First-principles data

Q: What does r²SCAN give for an O atom (neighbours Ga at 1.80 Å (which has 3 O), Ga at 1.87 Å (4 O), Ga at 2.05 Å (5 O); 5.49 Å from the defect) at an O vacancy holding one H (charge 0; as H on metal; the missing O was bonded to 2 Ga and 1 Zn; nearest metals Zn at 1.6 Å, Ga at 1.9 Å, Ga at 2.2 Å, Zn at 3.3 Å and Zn at 3.6 Å) in amorphous GaZnO_x (Ga/Zn = 2/1) (remark: a learned potential made the glass; this form is never the stable one in HSE06)?
A: The s-channel spin population in the atom's projector augmented-wave sphere is 0.004 electrons and the p-electron spin moment of the atom within its PAW sphere is 0.061 electrons.

Q: What does HSE give for Li on Al's site next to a vacancy of N in wurtzite AlN in P63mc (in its lowest form at each charge) (remark: not checked against measurements)?
A: The P$_{min}$ (q = 0), lowest principal value of the elastic dipole tensor P$_{ij}$ (P > 0 for expansion) is 3.9 eV, the P$_2$ (q = 0), elastic dipole tensor eigenvalue with P$_1$ ≤ P$_2$ ≤ P$_3$ (positive for expansion) is 6.0 eV and the maximum eigenvalue of the elastic dipole tensor P$_{ij}$ for q = 0 (positive = expansive) is 6.8 eV.

Q: What does LDA on rescaled PBEsol geometries give for the (243) face of Rh in Fm$\bar{3}$m, No. 225 (non-reconstructed, misoriented from the (111) plane) (remark: not checked against measurements)?
A: The work function is 5.19 eV.
As measured, Rh (Fm-3m) has a work function of 4.65 eV (mean of literature values, surface cleanliness less certain).

Task: estimate the r2SCAN molecular dynamics result for the recoil ejection of Cl from the surface of Cu(100), with half a layer of Cl in fourfold hollows (c(2×2)) (PKA: outermost Cl with 4 Cl–Cu bonds to the surface, direction: outward normal, cell: 1.01 nm², temperature: 0 K) (remark: this method missed its lab check on differences between elements' cohesive energies; the fragment may still share charge with the slab where its flight was stopped).
Answer: recoil ejection threshold 3.56 eV and threshold recoil energy normalized to the frozen-atom removal energy 1.04

Task: estimate the GGA-PBEsol result for Ni-for-Al substitution at the Σ7 (321)[$\bar{1}$11] STGB of CsCl-type NiAl (a single antisite in a boundary cell of area 0.92 nm²) (remark: not checked against measurements).
Answer: minimum segregation energy over all sites, relative to a substitutional site in bulk NiAl (negative if bound) -0.50 eV

Task: estimate the r2SCAN on HSE06 geometries result for the complex formed by a hydrogen interstitial and a gallium vacancy in wurtzite GaN in P6$_3$mc, No. 186 (charge 0, spin 1, about Cs symmetry, nucleus: Ga with 4 N at 1.88 to 1.99 Å, 3.29 Å from the atom with the most spin, mean of 2 alike) (remark: the isotropic part lacks core polarization; in a test radical the isotropic part was over 25% off the all-electron value).
Answer: ⁶⁹Ga isotropic hyperfine coupling -15.5 MHz and Ga-69 dipolar hyperfine constant A$_{dip}$ (A∥ = A$_{iso}$ + 2A_dip) -0.34 MHz

Q: What does r²SCAN give for the [1$\bar{1}$0] Σ3 asymmetric tilt GB of face-centered cubic Al, boundary plane (77$\bar{5}$)/($\bar{1}$ $\bar{1}$ 11)?
A: The minimum Al-Al distance is 2.70 Å.

Q: What does HSE give for a molybdenum-on-hafnium substitution in monoclinic HfO$_2$ (charge -3, spin 1/2, about C1 symmetry, nucleus: O with 3 Hf at 2.08 to 2.14 Å, 2.77 Å from the atom with the most spin) (remark: this charge is never the stable one)?
A: The smallest-magnitude principal value of the ¹⁷O hyperfine tensor is -15.4 MHz, the ¹⁷O HFC principal value A$_{ii}$ (second largest in magnitude) is -15.6 MHz, the ¹⁷O HFC principal value A$_{ii}$ (greatest in magnitude) is -24.8 MHz and the A$_{iso}$^core(¹⁷O) is 2.00 MHz.

Task: estimate the r²SCAN result for an O atom (bonded to 3 Ga; 3.07 Å from the defect) at interstitial H (charge +1; as a hydroxyl; nearest metals Ga at 2.5 Å, Ga at 2.6 Å, Ga at 2.6 Å, Ga at 3.2 Å and Ga at 3.3 Å) in amorphous Ga$_2$O$_3$ (remark: such values missed their lab check; a learned potential made the glass).
Answer: ¹⁷O quadrupole coupling constant (C_Q) 5.12 MHz and quadrupole asymmetry parameter η 0.35

Task: estimate the PBEsol on rescaled r2SCAN geometries result for an unsupported Ø 1.09 nm nanowire with [110] axial orientation, made of Ta in Im$\bar{3}$m, No. 229 (24 atoms per unit cell) (remark: this method missed its lab check on elements' work functions).
Answer: work function 3.75 eV

Q: What does CCSD(T)//ωB97X-D3(BJ) give for the gas-phase dissociative ionization e⁻ + W(NtBu) → W + NtBu⁺ (rearranged) + 2 e⁻ (remark: not checked against measurements; some of this molecule's thresholds have a large triples correction; a ground state's spin is unsure)?
A: The minimum energy thermochemically required for the reaction at 0 K is 11.72 eV.

Q: What does r2SCAN+rVV10 give for a neutral Sb atom on P's site in clean InP(001)-2×4 with mixed dimers (2.77 nm² cell)?
A: The mean Sb–host bond length with Sb in the top atomic layer is 2.84 Å, the average antimony–host bond length (antimony in the third atomic layer) is 2.85 Å, the mean length of the Sb atom's bonds to the host (in the fifth atomic layer) is 2.77 Å and the mean length of the Sb atom's bonds to the host (in the seventh atomic layer) is 2.75 Å.

Task: estimate the ωB97M-V//ωB97X-D3(BJ) result for gaseous IrOI2 (name: diiodooxoiridium) (remark: not checked against measurements; unsure, as CCSD(T) disagrees; a ground state's spin is unsure).
Answer: adiabatic ionisation energy 9.07 eV

Task: estimate the r2SCAN+rVV10 on rescaled rev-vdW-DF2 geometries result for the Si-terminated (112) slab of tetragonal MoSi$_2$ with Rh substituted at one Si site 0.5 Å below the surface (remark: the same calculation in rev-vdW-DF2 missed its lab check on pure metals; metastable, as a structure with a displaced host atom lies lower).
Answer: substitution energy E$_{sub}$ (Rh on the Si site, elemental solid reference states) 0.17 eV and segregation energy relative to the equivalent site 4.4 Å below the surface (negative if this site is favored) -2.43 eV

Q: What does r2SCAN+rVV10 give for a (001) superlattice of anatase TiO2 and GeO2 (3 and 1 cation planes in turn, stress-free, space group P-4m2, the ideal anatase cell's axes a ≤ b) (remark: not checked against measurements)?
A: The a is 3.734 Å, the b lattice parameter is 3.734 Å, the cell length c is 9.594 Å and the cell volume per formula unit is 33.43 Å3.

Q: What does ωB97M-V//ωB97X-D3(BJ) give for the gas-phase dissociative ionization e⁻ + AlMe(OSiMe3) → Al(OSiMe3) + CH3⁺ + 2 e⁻ (remark: not checked against measurements)?
A: The minimum energy thermochemically required for the reaction at 0 K is 10.98 eV.

Q: What does ωB97M-V//ωB97X-D3(BJ) give for gaseous GaH(OH)2 (name: hydridodihydroxogallium)?
A: The Ga 4p character of the excess-electron orbital in the relaxed anion is 44 %, the Ga 4s character of the excess-electron orbital in the relaxed anion is 22 %, the O 2p character of the excess-electron orbital in the relaxed anion is 15 %, the H 1s character of the excess-electron orbital in the relaxed anion is 9 %, the proportion of the added electron's orbital lying outside the occupied shells of the free atoms at the optimized anion geometry is 10 % and the root-mean-square radius of the excess electron's orbital at the optimized anion geometry is 2.1 Å.

Task: estimate the HSE result for the complex formed by a copper interstitial and an aluminum-on-silicon substitution in quartz (SiO$_2$) in P3$_2$21, No. 154 (charge +1, spin 1/2, about C1 symmetry, nucleus: Al with 4 O at 1.67 to 1.81 Å, part of the defect, 2.73 Å from the atom with the most spin) (remark: the isotropic part lacks core polarization).
Answer: ²⁷Al isotropic hyperfine coupling constant -4.50 MHz and ²⁷Al anisotropic hyperfine constant b (A∥ = a + 2b) 0.79 MHz

Task: estimate the GGA-PBEsol result for wurtzite GaN with Zn on 16.7% of the cation sites and Ta on 8.33% of the cation sites (stress-free, one quasi-random Ga36Zn8Ta4N48 cell, single domain) (remark: the same calculation in r2SCAN+rVV10 missed its lab check).
Answer: piezoelectric tensor component d$_{33}$ 3.8 pm/V, piezoelectric tensor component d$_{31}$ -1.7 pm/V, piezoelectric tensor component d$_{15}$ -3.0 pm/V and d$_{33,f}$ with in-plane substrate clamping, along c 2.69 pm/V

Task: estimate the r²SCAN result for a Ga atom (bonded to 5 O; 3.96 Å from the defect) at an O vacancy holding two H (charge +2; as one H on metal and a hydroxyl; the missing O was bonded to 4 Ga; nearest metals Ga at 1.8 Å, Ga at 2.0 Å, Ga at 2.2 Å, Ga at 2.2 Å and Ga at 3.3 Å) in amorphous In-Ga oxide (In:Ga = 1:2) (remark: such values missed their lab check; a learned potential made the glass; the sign means little, as η is near 1).
Answer: C_Q(⁷¹Ga) 22.9 MHz and quadrupole asymmetry parameter η 0.91

Task: estimate the PBE0-D3(BJ) result for gaseous Sc(guan)3 (guan: N,N'-diisopropyl-2-dimethylamidoguanidinato).
Answer: d(Sc-N), centre to ligand 2.214 Å, intrinsic atomic orbital charge on the central Sc 1.36 e and Q$_{Bader}$ of the central Sc 2.10 e

Task: estimate the PBEsol ΔSCF on r2SCAN+rVV10 geometries result for a C atom (in C2H5; bonded to 2 H and C, and to 2 Ru of the surface) of reacted RuCpEt(CO)2 (split into C7H5O2Ru (on Ru) and C2H5 (on Ru)) on (0001) face of ruthenium with 25% of its hcp hollows filled by oxygen in a 2×2 superstructure (θ = 0.99 nm⁻²) (remark: not checked against measurements; other products may be lower).
Answer: core-level C 1s binding-energy shift (relative to C bonded to 2 H, C and Ru in gaseous RuCpEt(CO)2, after adding the adsorbate-free surface's work function) -0.45 eV

Q: What does r2SCAN-D4//ωB97X-D3(BJ) give for the gas-phase ligand exchange RuCp2 + AlH3 → RuHCp + AlH2Cp (remark: not checked against measurements; one step's saddle wasn't found in DFT)?
A: The enthalpy of the singlet transition state for step 1 of 2 relative to the separated reactants at 298 K is 57.0 kJ/mol.

Task: estimate the r2SCAN ΔSCF on HSE06 geometries result for an O atom (bonded to 1 H at 0.99 Å, 1 Al at 1.83 Å and 1 Ga at 1.96 Å; bonded to the added H; at the interface) at an O vacancy with added 2 H (charge +4; 0.7 Å into the amorphous InGa3Zn2O8 from the interface) in a stack of all-amorphous Al$_2$O$_3$-on-InGa$_3$Zn$_2$O$_8$ stack (remark: atoms' shifts narrowly missed their lab check; one small model of the interface; includes a wider rearrangement of the stack; the passivant doesn't stay bonded at the defect).
Answer: O 1s core-level shift (CLS) referenced to the same atom in the defect-free cell 3.18 eV